The H_i–Li_Be center in wurtzite BeO (space group P63mc, hexagonal) was studied in DFT-HSE06, where its transition level above valence band (+1/0) equals 0.13 eV, its transition level below conduction band (+1/0) equals 9.45 eV, its transition level above valence band (0/-2) equals 6.31 eV and its transition level below conduction band (0/-2) equals 3.27 eV. Within r2SCAN+rVV10, Tl2AuAsBr6 (space group P1, triclinic) is found to have a volume of 30.9 Å³ per atom. Ga_Zr in m-ZrO2 was studied in DFT-HSE06, where its transition level above valence band (0/-1) equals 0.78 eV and its transition level below conduction band (0/-1) equals 4.42 eV. The (0 0 1) facet of zirconium niobium carbide (Zr5NbC5) (space group C2/m, monoclinic) (top layer Zr, then ZrC and, on the other side, top layer ZrC, then ZrC and NbC) was studied in DFT-r2SCAN, where its mean surface energy equals 2.32 J/m² and its mean tensile surface stress averaged over directions equals 1.3 N/m.